Simulation summary

LAK on r²SCAN geometries predicts that a Ga atom (neighbours O at 1.79, 1.83, 1.89 and 1.89 Å; nearest metal Ga at 3.00 Å; 4.53 Å from the defect) at an O vacancy holding one H (charge 0; as H on metal; the missing O was bonded to 2 Ga and 1 Zn; nearest metals Ga at 1.8 Å, Ga at 2.0 Å, Zn at 2.4 Å, Ga at 3.1 Å and Ga at 3.1 Å) in amorphous Ga-Zn-O with Ga:Zn = 5:1 (remark: a learned potential made the glass; this form is never the stable one in HSE06) has a s contribution to the local spin moment in the PAW sphere of 0.003 electrons, a l = 1 projected spin population in the atom's PAW augmentation sphere of 0.004 electrons and an atomic d spin population ρd within the PAW radius of 0.001 electrons.
r²SCAN+rVV10 gives a free-standing Hf0.5Zr0.5O2 slab (parent phase: monoclinic P21/c, orientation: (111), cation layers: 5) (clean surfaces, Hf and Zr occupying alternate lattice planes) (remark: not checked against measurements; the k-mesh can miss a band edge) an ionisation energy (mean of both faces) of 7.12 eV, a mean electron affinity of the two faces of 2.87 eV and a theoretical energy gap (counting any surface states) of 4.26 eV.
r2SCAN meta-GGA predicts that an In atom (bonded to 5 O; 2.71 Å from the defect) at an O vacancy (charge +2; the missing O was bonded to 1 In and 2 Ga; nearest metals Ga at 1.8 Å, Ga at 2.2 Å, In at 2.7 Å, Ga at 3.5 Å and Ga at 3.5 Å) in amorphous In-Ga oxide (In:Ga = 1:2) (remark: such values missed their lab check, which had only other elements; a learned potential made the glass; includes a lasting rearrangement of the glass) has a ¹¹⁵In NMR quadrupolar coupling parameter C_Q of 347 MHz and a quadrupolar asymmetry of 0.39.
DFT-LDA predicts that polar orthorhombic (Pca21) Hf0.5Zr0.5O2 with Y on 6.25% of the cation sites, Ce on 3.12% of the cation sites and compensating vacancies on 1.56% of the O sites (stress-free, one quasi-random Zr15Hf14Y2CeO63 cell) (remark: not checked against measurements) has a bulk modulus (Voigt–Reuss–Hill average) of 225 GPa and a Hill average of the shear modulus, μH of 102 GPa.
PBE0-D3(BJ)/SMD//B3LYP-D4 with no outer waters predicts that the aqueous conversion of [In(NH2OH)2(H2O)4]³⁺ (octahedral, singlet, ligand bound by 2 O on N, protonated at amine N ×2) to [In(NH2OH)2(H2O)5]³⁺ (capped octahedral, singlet, ligand bound by 2 O on N, protonated at amine N ×2) (balanced by liquid water; ligand, in any protonation state: hydroxylamine) (remark: not checked against measurements) has a ΔG⦵ at 25 °C of 20.3 kJ mol⁻¹.
transition-state theory on optB88-vdW//r²SCAN+rVV10 gives the reaction Ru(tmm)(CO)3 → Ru(tmm)(CO)2* + CO (Ru(tmm)(CO)3 = tricarbonyl(trimethylenemethane)ruthenium) at a full inhibitor layer of butylphosphonic acid (bound by BuPO3H2 + OH* → PC4H10O3* + H2O; 0.7 per nm²) on methylated amorphous SiO2 (a model of SiOCH), with 2.8 Si-CH3 and 1.4 OH per nm² (1.45 nm² cell, gas at 10 Pa) (remark: not checked against measurements; one patch of a glass that a learned potential made; the slab may have a lower form; with estimated vibrations) a common logarithm of the net per-site reaction rate in s⁻¹ at 150 °C, competition from other reactions ignored of -13.7, a common logarithm of the net per-site reaction rate in s⁻¹ at 250 °C, competition from other reactions ignored of -11.2 and a common logarithm of the net per-site reaction rate in s⁻¹ at 350 °C, competition from other reactions ignored of -9.4.
one-shot HSE06 on r²SCAN+rVV10 orbitals and geometries predicts that a free-standing (010) slab of polar orthorhombic (Pca21) ZrO2 with 6 cation layers (bare 1×2 slab, polar axis along c) (remark: not checked against measurements; the k-mesh can miss a band edge) has a bulk-based electron affinity of the surface with the higher vacuum level of 3.48 eV and a bulk-referenced electron affinity (lower-vacuum-level side) of 2.78 eV.
r²SCAN+rVV10 predicts that a free-standing (110) film of 10 cation layers cut from rock salt (Fm-3m) MgO (2×2 cell, with 2 NH3 taken up on each face per 50 Å² cell) (remark: not checked against measurements) has a cation-plane spacing d(1–2), numbered from the outermost plane, mean of top and bottom of 1.441 Å, a cation-plane spacing d(2–3), numbered from the outermost plane, mean of top and bottom of 1.493 Å, a cation-plane spacing d(3–4), numbered from the outermost plane, mean of top and bottom of 1.479 Å, a cation-plane spacing d(4–5), numbered from the outermost plane, mean of top and bottom of 1.481 Å and a cation-plane spacing d(5–6), numbered from the outermost plane, mean of top and bottom of 1.481 Å.
HSE06 + Boltzmann transport with a constant mean free path predicts that YPdZn (space group P-62m) (r2SCAN structure) (remark: not checked against measurements) has a transverse orbital magnetoresistance Δρ/ρ at Bλ = 100 T nm (averaged over three axes) of 2.8 %, a transverse orbital magnetoresistance Δρ/ρ at Bλ = 1000 T nm (averaged over three axes) of 57 %, an orbital LMR at B × MFP = 100 T nm (mean of three axes) of 1.6 % and an orbital LMR at B × MFP = 1000 T nm (mean of three axes) of 27 %.
PBE0-D3(BJ) gives the gas-phase reaction InCl2(NHiPr) → InCl2(NH2) + propene a magnitude of the imaginary vibrational frequency at the first-order saddle point of 1863 cm⁻¹, a C-H distance of the breaking bond at the TS of 1.598 Å, a N-C distance of the breaking bond at the TS of 1.535 Å and a transition-state N-H bond length (bond being formed) of 1.193 Å.
LAK + Landauer transport gives the contact between (111)-oriented fcc Cu and (110)-oriented CsCl-type NiAl (layers listed bottom to top, 16:8 commensurate supercell, up to 2.6% strain, close-packed directions misaligned by 10° between successive crystals) (remark: the same calculation in r2SCAN missed its lab check on sharp joins of pure metals; an idealized interface) a specific resistance of 0.417 fΩ m², a mean electron reflection probability for incidence from the lower Cu of 33.3 %, a mean electron reflection probability, upper NiAl side of 28.6 % and a Landauer conductance per unit cross-sectional area of 0.7419 ×10¹⁵ S/m².
r²SCAN-D4//ωB97X-D3(BJ) gives the reactant complex of the gas-phase abstraction Ru(cymene)(chd) + OH → Ru(cyclo[C(C(CH3)2)CHCHC(CH3)CHCH])(chd) + H2O (doublet; chd: 1,3-cyclohexadiene, cymene: p-cymene) (remark: not checked against measurements) a relative enthalpy at 298 K (vs. separated reactants) of -147.8 kJ mol⁻¹.
transition-state theory on r²SCAN+rVV10 gives the reaction Ru(tmm)(CO)3 → Ru(tmm)(CO)2* + CO (Ru(tmm)(CO)3 = tricarbonyl(trimethylenemethane)ruthenium) at a full inhibitor layer of bis(dimethylamino)dimethylsilane (bound by SiMe2(NMe2)2 + H* → SiC4H12N* + C2H7N; 2.0 per nm²) on a-TiO2 (4.1 OH/nm²) (in-plane cell area 1.46 nm², pressure of the gas 10 Pa) (remark: not checked against measurements; one patch of a glass that a learned potential made; with estimated vibrations) a log10 of the rate coefficient for desorption of the gaseous product in s⁻¹ at 250 °C of 11.4 and a log10 of the reactive uptake coefficient at 250 °C of -17.9.
r²SCAN + dilute-defect thermodynamics predicts that an aluminum vacancy in titanium trialuminide (Al3Ti) (space group I4/mmm) (Al site (2b) in the TiAl3-type structure) (remark: not checked against measurements) has an effective defect formation energy in the stoichiometric compound at low temperature of 2.34 eV.
DLPNO-CCSD(T)/CBS//B3LYP-D4 plus ωB97M-V/SMD solvation gives cleavage of the Si–C bond in SiF3-CH3, a molecular model of low-k organosilicate glass, by the HF2⁻ ion in water (4 extra explicit H2O, [etchant] = 1 M, associative pathway) (remark: this method missed its lab check) a Gibbs free energy of activation ΔG‡ at 25 °C for the greatest climb from the reactants or any previously reached minimum of 121.0 kJ mol⁻¹ and a log10 of the pseudo-first-order Eyring rate constant per bond in s⁻¹ at 25 °C and 1 mol/L etchant of -8.4.
RPBE predicts that a cluster of 6 Mo atoms on the bare NiAl(110) surface (most favorable adsorption geometry found, cluster unreacted with the surface) (remark: the same calculation in r2SCAN+rVV10 missed its lab check; a larger cell may hold a lower, longer shape) has an energy gain per atom on clustering of isolated adatoms (positive if clustering is favourable) of 1.80 eV, a single-atom removal energy, referenced to an isolated adatom on the surface of 2.49 eV, a formation energy per atom relative to the bulk metal of 1.45 eV, an average binding energy per atom of the supported cluster, free-atom reference (positive = bound) of 4.20 eV and a fragmentation energy into adsorbed clusters of 4 and 2 atoms of 1.40 eV.
r²SCAN+rVV10 on rescaled rev-vdW-DF2 geometries gives Si in place of one Rh atom 0.5 Å below the Si-terminated MnP-type RhSi(011) surface (axes b < a < c, Si relaxes off the site) (remark: the same calculation in rev-vdW-DF2 missed its lab check on pure metals) a substitution energy E_sub (Si on the Rh site, elemental solid reference states) of 2.06 eV.
binary-encounter-Bethe (BEB) theory on Hartree-Fock orbitals with an ωB97M-V threshold predicts that gaseous LiH (name: lithium hydride) (remark: not checked against measurements) has a peak value of the total electron ionisation cross-section Q_ion of 3.46 Å² and a peak position of the electron-impact ionization cross section of 37 eV.
DD-RSH-CAM gives a hydrogen atom occupying a germanium lattice site in zinc-blende GeSi (remark: a charge may not be stable) a most positive thermodynamically stable charge state of 1 e and a lowest stable net charge of -2 e.
B2GP-PLYP-D3(BJ)//ωB97X-D3(BJ) gives dissociative electron attachment to gas-phase MoHF4 yielding MoHF3⁻ + F (remark: not checked against measurements) a thermochemical onset at 0 K of 2.40 eV.
ωB97M-V//ωB97X-D3(BJ) predicts that anion dissociation (BBr2I⁻ → BBrI + Br⁻, gas phase) (remark: not checked against measurements) has an E_diss at 0 K of 1.94 eV.
r²SCAN ΔSCF on r²SCAN+rVV10 geometries predicts that a surface Ni atom (bonded to 4 Si, and to C and Co of the adsorbate; level with the adsorbate-free surface's top heavy atom) beside intact adsorbed CoCp(CO)2 on clean (010) face of orthorhombic NiSi (Pnma, shortest axis b) (coverage 0.89 × 10¹⁴ cm⁻²) (remark: its lab check passed, but had no case like this; the thin slab distorts; the surface is metastable, as it has a lower form; partly dissociated, with a bond stretched by over 18%; a bond of the surface opens) has a Ni 2p3/2 chemical shift referenced to the substrate's own Ni 2p3/2 line of -0.22 eV, a ΔBE_initial(Ni 2p3/2) vs. substrate peak of -0.27 eV and a final-state (screening) contribution to the Ni 2p3/2 binding energy shift from the substrate line of 0.05 eV.
DLPNO-CCSD(T)/CBS//B3LYP-D4 plus ωB97M-V/SMD solvation gives the aqueous-phase reaction between SiF(OSiH3)3 and H2O forming SiH3(OH) and SiF(OH)(OSiH3)2 (in pure water, 1 M undissociated molecules, continuum solvation only) (remark: checked against only a few measurements) a ΔG of reaction (25 °C) of 7.5 kJ mol⁻¹.
optB88-vdW//r²SCAN+rVV10 predicts that the reaction [C5H9O2]* + Ru(EtCp)2 → EtCp* + [C5H9O2]Ru(EtCp)* (Ru(EtCp)2 = bis(ethylcyclopentadienyl)ruthenium) at a full inhibitor layer of pivalic acid (bound by tBuCOOH → C5H9O2* + ½ H2; 3.9 per nm²), less one molecule per cell, on clean (100)-oriented TiN surface (slab cell with a surface area of 1.78 nm²) (remark: not checked against measurements; a lower path may exist; a structure isn't fully relaxed; from a constrained structure, not a true saddle) has a TS energy relative to separated reactants of 6.69 eV.
GGA-PBEsol gives the Σ59 (553)[1-10] symmetric tilt grain boundary in diamond-cubic Ge (remark: not checked against measurements; may depend on the cell's size) an ideal work of separation of 1.91 J m-2.
HSE06 hybrid DFT gives a hydrogen–vacancy defect pair (H_i–V_Al) in sapphire (aluminum(III) oxide) (charge 0, spin 1, about C1 symmetry, nucleus: Al with 6 O at 1.82 to 1.99 Å, 4.91 Å from the atom with the most spin) (remark: the ground state is unsure; the isotropic part lacks core polarization) an a_iso(²⁷Al) of -11.2 MHz and a ²⁷Al anisotropic hyperfine constant b (A∥ = a + 2b) of 0.61 MHz.
r²SCAN+rVV10 gives ZrO2:Ce (6.25 cat%) in the monoclinic P21/c phase (epitaxially strained to the (111) plane of the polar phase at +3% biaxial strain, in its own lowest-energy orientation, single Zr30Ce2O64 SQS) a unit-cell volume per cation site of 34.87 Å³ and a mean of the two in-plane normal stresses (positive in tension) of 1.2 GPa.
harmonic transition-state theory on optB88-vdW//rev-vdW-DF2 gives the reaction Ru(C6H6)(chd)* → Ru(chd)* + C6H6* on Ru(0001) precovered with 10.1 H per nm² (1.59 nm² cell, chd: 1,3-cyclohexadiene) (remark: the same calculation in rev-vdW-DF2 missed its lab check on clean surfaces' barriers; the search may have missed a lower arrangement of the layer; the path may rise further; any barrier to entering the layer is left out; only an estimate, as no saddle converged; may be too fast, as any rise to the separated fragments isn't counted) a log10 of the reactive sticking probability at 300 °C, assuming no blocking by the layer of -0.2.
harmonic transition-state theory on r²SCAN+rVV10//rev-vdW-DF2 gives decomposition of surface-bound Mo(CH3NCH2) to Mo* and CH3NCH2* on Si-terminated tetragonal MoSi2 (112) (remark: the same calculation in rev-vdW-DF2 missed its lab check on barriers; no saddle was found on the path) a log10 of the forward rate constant in s⁻¹ at 200 °C of -2.3, a log10 of the forward rate constant in s⁻¹ at 300 °C of 0.7, a log10 of the forward rate constant in s⁻¹ at 400 °C of 2.8 and a base-10 logarithm of the per-site reverse rate constant in s⁻¹ at 300 °C and unit coverages of 8.1.
PBEsol at r²SCAN's lattice gives an interstitial hydrogen atom neighboring a vanadium atom occupying a silicon lattice site in 4H-carborundum (space group P63mc) (4H polytype, charge 0, Cs symmetry, local vibrational mode: the 2nd highest of 3, a bend or wag of H across its bond to C) a ν_harm of 1369 cm⁻¹.
scalar-relativistic MP2 gives a two-atom system of uncharged As and Se in free space (lowest state found, E(AB) − E(A) − E(B)) (remark: not checked against measurements) a V(r = 0.7 Å) of 567.2 eV, a V(r = 0.8 Å) of 324.8 eV, a V(r = 0.9 Å) of 196.3 eV, a V(r = 1 Å) of 123.6 eV, a V(r = 1.1 Å) of 79.44 eV and a V(r = 1.2 Å) of 50.93 eV.
r2SCAN meta-GGA predicts that an O atom (bonded to 2 In, 1 Ga and 1 Zn; 3.55 Å from the defect) at an O vacancy holding one H (charge -1; as H on metal; the missing O was bonded to 3 In and 1 Ga; nearest metals In at 2.1 Å, In at 2.3 Å, Ga at 2.4 Å, In at 2.6 Å and Ga at 3.7 Å) in amorphous InGaZnO4 (remark: such values missed their lab check; a learned potential made the glass; metals trap two of the electrons, and in HSE06 such forms are almost never as stable as charge +1; the sign means little, as η is near 1) has a ¹⁷O quadrupolar coupling constant C_Q of 3.84 MHz and a quadrupolar asymmetry of 0.97.